| compound | space group | system | method | remark | result |
|---|---|---|---|---|---|
| 2H-MoSe2:Hf (P63/mmc, [Hf] = 6.7×10²⁰ cm⁻³, 4.17% of Mo sites) | - | layered bulk, neutral dopants in a periodic supercell, undoped r2SCAN+rVV10 lattice parameters, without SOC | r2SCAN on r2SCAN+rVV10 geometries | not checked against measurements; the sampled k-points may miss some valleys | Fermi level below the valence band edge (undoped host with as many holes in jellium) 0.399 eV |
| Hf(NH)F3* fragmentation step giving HfF3* + NH* on a HfN(100) slab with an Hf/N mixed termination | - | - | rev-vdW-DF2 | this method missed its lab check | activation barrier from the adsorbed reactant 2.39 eV |
| the reaction Ru(EtCp)(dmpd)* → Ru(CH3C(CH)CHC(CH2)CH3)(EtCp)* + H* on Ru(10-15) precovered with 1.2 dmpd per nm² | - | 1.69 nm² cell, dmpd: 2,4-dimethylpentadienyl | harmonic transition-state theory on rev-vdW-DF2 | this method missed its lab check on clean surfaces' barriers; may be too fast, as any rise to the separated fragments isn't counted | log10 of the forward rate constant in s⁻¹ (200 °C) 12.1; log10 of the forward rate constant in s⁻¹ (300 °C) 12.4; log10 of the forward rate constant in s⁻¹ (400 °C) 12.6; log10 of the reaction probability per collision from the gas (300 °C, if the layer doesn't block it) 0.0 |
| non-crystalline In–Ga–Zn oxide with [In]:[Ga]:[Zn] = 2:3:1 | - | O atom (bonded to 2 Ga and 1 Zn; to 3 Ga without the defect; 3.20 Å from the defect) at an O vacancy with one H 3.9 Å away (charge -1; as H on metal; the missing O was bonded to 1 In, 2 Ga and 1 Zn; the metals nearest to the vacant site are Zn at 1.5 Å, Ga at 1.8 Å, Ga at 2.1 Å, Zn at 2.6 Å and In at 3.6 Å) | HSE06 on r2SCAN geometries | such values missed their lab check; a learned potential made the glass; metals trap two of the electrons, and in HSE06 such forms are almost never as stable as charge +1; the sign means little, as η is near 1 | quadrupole coupling C_Q of ¹⁷O 4.69 MHz |
| a single Ru adatom on Cu(111) with Cr in a quarter of its top layer | - | - | PBEsol | functionals disagree on its spin; the added element's arrangement is assumed | distance to the nearest Cu atom (at the easiest hop's saddle) 2.31 Å; height above the clean surface's outermost atom (at the easiest hop's saddle) 1.54 Å; Bader charge (at the easiest hop's saddle) -0.23 e; magnitude of its Hirshfeld spin moment (at the easiest hop's saddle) 1.46 μB |
| baddeleyite-type HfO2 | - | silicon–strontium defect pair (Si_Hf–Sr_Hf), charge -2, atom: Sr with 8 O at 2.27 to 3.13 Å, part of the defect | HSE06 ΔSCF on r2SCAN geometries | such values missed their lab check, which had only other elements | core-level Sr 3d binding-energy shift (relative to Sr on Hf's site at charge -2) 0.63 eV |
| 4H-SiC | - | chlorine–nitrogen defect pair (Cl_C–N_i), most favourable atomic arrangement for each defect charge | HSE06 | not checked against measurements | relaxation volume (charge -1, Fermi level at the valence band top) 17.2 Å³; relaxation volume (charge -1, Fermi level at the conduction band bottom) 16.8 Å³; slope of the formation energy with tensile biaxial strain in the (001) plane (charge -1, Fermi level at the valence band top) -543 meV/%; slope of the formation energy with tensile strain under uniaxial stress along [100] (charge -1, Fermi level at the valence band top, minimum over orientations) -321 meV/%; slope of the formation energy with tensile strain under uniaxial stress along [100] (charge -1, Fermi level at the valence band top, maximum over orientations) -2 meV/% |
| free-standing (011) slab of polar orthorhombic (Pca21) Hf0.5Zr0.5O2 with 12 cation layers | - | P_s along c, interleaved Hf and Zr atomic layers, nothing adsorbed | one-shot HSE06 on r2SCAN+rVV10 orbitals and geometries | not checked against measurements; it may have no barrier to the lower form; only metastable; the k-mesh can miss a band edge | electron affinity (from the bulk band edge, polarization's positive face) -0.05 eV; electron affinity (from the bulk band edge, polarization's negative face) 2.95 eV |
| silver impurity at the CSL Σ9 (114)[1-10] symmetric tilt boundary in fcc rhodium | - | solute on a boundary-plane Rh site, areal density one per 1.23 nm² | r²SCAN | this method missed its lab check | segregation energy from a substitutional site in bulk Rh (negative if bound) -0.26 eV |
| second intermediate in the aqueous cleavage of the Si-O bond of SiF3-OTi(OH)3 (a cluster model of a silicate of Ti) by HF with H3O⁺ | - | 3 further explicit waters, etchant at 1 mol/L, its parts already together, associative path; at this point: adduct | B3LYP-D4/C-PCM | - | Si-O distance (bond to the leaving group) 1.766 Å |
| thermal ALD of Mo on Mo(111) using MoO2(acac)2 followed by NH3 | - | doses: 10 Pa for 2 s then 100 Pa for 10 s, with 5 s purges, acac: acetylacetonate | a mean-field microkinetic model on RPBE//rev-vdW-DF2 (worse than guessing on published processes) | this model missed its lab check; the precursor already loosens a ligand as it lands; the model has no sink for the precursor's carbon, so any that stays limits growth; saturation is unsure, as dense layers rebuild the surface; no growth of Mo, with solid C favoured; that may be false, as this functional puts deposition too far uphill | net Mo growth per cycle (100 °C) 0.00 atoms/nm² |
| Al2Se2Te monolayer, α-In2Se3 structure, selenium-aluminum-selenium-aluminum-tellurium from the bottom | - | polar form: 4-fold metal down, uniform switching, fixed cell, starting 4-fold down and 6-fold up, s = path length over all atoms | r2SCAN+rVV10 | not checked against measurements | electrostatic potential step at s = 2.5 Å (vacuum above minus below) 0.43 V; electrostatic potential step at s = 2.92 Å (vacuum above minus below) 1.10 V; electrostatic potential step at s = 3.24 Å (vacuum above minus below) 1.36 V; electrostatic potential step at s = 3.61 Å (vacuum above minus below) 1.60 V; electrostatic potential step at s = 3.96 Å (vacuum above minus below) 1.78 V; electrostatic potential step at s = 4.31 Å (vacuum above minus below) 1.89 V |
| otherwise H-terminated Ge(001)-(2×1) | - | reaction SiH2Cl* + H* → SiH2* + HCl(g) (elimination from an adsorbed fragment; the group's Cl leaves with the other site's H) at the two atoms of one dimer (Ge-SiH2Cl and Ge-H), surface cell area 2.56 nm² | ωB97M-V//r2SCAN+rVV10 | not checked against measurements; a lower path may exist | activation barrier (from the start of the path) 2.93 eV |
| single Pt atom adsorbed on the Ir(111) surface at a biaxial tensile strain of 3% | - | - | r2SCAN+rVV10 | - | energy in the hcp hollow less that in the fcc hollow -0.104 eV |
| bare bixbyite In2O3(111) | - | recoil ejection of O from the surface, momentum imparted along the outward normal to the topmost atom, O, held to the surface by 3 O-In bonds, 1.78 nm² surface cell at 0 K | r2SCAN molecular dynamics | not checked against measurements; not converged with the k-mesh | threshold recoil energy 6.38 eV; ratio of the threshold recoil energy to the frozen-atom removal energy 1.07 |
| Pt2 Si1 | I4/mmm, No. 139 | freestanding 0.2-nm-thick (112)-oriented thin film, 1-atomic-layer slab, [1-10] transport direction, 300 K | r²SCAN | not checked against measurements | ballistic conductance per width (Fermi level shifted by -0.2 eV) 3.15 G₀/nm; ballistic conductance per width (Fermi level shifted by -0.1 eV) 2.85 G₀/nm; ballistic conductance per width (Fermi level shifted by +0.1 eV) 3.06 G₀/nm; ballistic conductance per width (Fermi level shifted by +0.2 eV) 3.30 G₀/nm |
| rs-ZnO with 4.17% Ga and 2.08% charge-compensating vacancies on the cation sites | - | 0 GPa, Zn45Ga2O48 quasirandom supercell, single configuration | r2SCAN+rVV10 | - | lattice constant a 4.249 Å |
| Co | Fm-3m | A step (close-packed, with a square microfacet) on the (111) surface, unreconstructed, one layer high, from the vicinal (112) surface with terraces 5.7 Å wide, for the Co atom with 7 neighbours within 2.94 Å | PBEsol | - | outward displacement from the bulk site (normal to the vicinal surface) -0.10 Å; mean change in its bond lengths from the bulk -1.9 %; centre of its occupied d states (relative to the Fermi level) -2.02 eV; atomic magnetic moment 1.82 μB |
| heavily Mg-doped InAlP2 (P-4m2) with 3.12% substitution on the Al sublattice (3.4×10²⁰ cm⁻³) | - | ordered alloy, periodically repeated neutral dopants, lattice constants fixed at the undoped r2SCAN values, no SOC | LAK on r2SCAN geometries | not checked against measurements | energy of the conduction valley at 0.21 of the way from Γ to Z relative to the band edge (undoped host) 0.137 eV; change on doping in the energy of the conduction valley at 0.21 of the way from Γ to Z relative to the band edge -0.001 eV; energy of the conduction valley at R relative to the band edge (undoped host) 0.323 eV; change on doping in the energy of the conduction valley at R relative to the band edge -0.011 eV |
| clean Al(111) | - | ordered monolayer of the phosphonic acid C11H25O3P (R-PO(OH)2 → RPO3H* + ½ H2, R = undecyl), 3.63 molecules/nm², 1 per cell | r2SCAN+rVV10 on rev-vdW-DF2 geometries | not checked against measurements; a thicker slab binds a little more weakly | reaction energy per molecule (from the uncoated surface and the gas, negative if favourable) -3.32 eV |
| Al2O3-on-GaN heterostructure with (0001) substrate orientation | - | Ga atom (bonded to 3 N at 1.88 to 1.89 Å; 2.4 Å from the defect's centre; 1.2 Å into the GaN from the interface at the Ga face (0001) of GaN) at an O vacancy (charge +2; 1.1 Å into the amorphous Al2O3 from the interface at the Ga face (0001) of GaN) in a stack | r2SCAN ΔSCF on HSE06 geometries | atoms' shifts narrowly missed their lab check; one small model of the interface; the glass has partly ordered; includes a wider rearrangement of the stack | core-level Ga 2p binding-energy shift (relative to the mean line inside the GaN without the defect) 1.48 eV |
| zincblende GaP | F-43m, No. 216 | gallium-on-phosphorus antisite, charge -1, spin 1/2, about Cs symmetry, nucleus: Ga with 4 Ga at 2.35 to 2.52 Å, part of the defect and with the most spin | PBEsol on HSE06 geometries | the isotropic part lacks core polarization | isotropic ⁶⁹Ga hyperfine coupling a -7.06 MHz; axial ⁶⁹Ga hyperfine coupling b (A∥ = a + 2b) 73.0 MHz |
| h-BN | P6_3/mmc, No. 194 | aluminum–boron defect pair (Al_B–B_N), at the measured lattice, charge +1, spin 1/2, about Cs symmetry, nucleus: N with 3 B at 1.51 Å and 1 Al at 1.99 Å, 3.87 Å from the atom with the most spin | r2SCAN on HSE06 geometries | - | quadrupole coupling eQVzz/h of ¹⁴N 0.37 MHz; net spin on the atom (in its Voronoi cell) 0.011 electrons |
| a-Al2O3-coated a-InGaZnO4 | - | O atom (bonded to 1 H at 0.97 Å and 1 Sn at 1.96 Å with an angle of 109°; bonded to the added H and Sn; 1.1 Å into the amorphous InGaZnO4 from the interface) at Sn on Ga's site with added H (charge +2; 1.1 Å into the amorphous InGaZnO4 from the interface) in a stack | HSE06 | one small model of the interface; includes a wider rearrangement of the stack | intrinsic-atomic-orbital (IAO) charge of O (ground state) -0.81 e |